crystal, symmetry, functional, energy relative to the hcp structure [meV/atom]
Kr, R-3m, rVV10, 0.00